First-principles data

ordered Zr0.5Ti0.5N (#187) by DFT (PBEsol) → formation energy -1.8 eV per atom